Calculated properties

Zr4IrPt7Ag4 (C2/m), close pair | r²SCAN | shortest Ir···Ir pair distance d_min 2.936 Å